First-principles data

According to r²SCAN, Gd3SbO3 [C2/m] has a maximum on-site magnetic moment of 6.86 μB, a magnetization of 0.00 T and an energy advantage of parallel spin alignment over the best alternative arrangement of -9 meV per magnetic atom.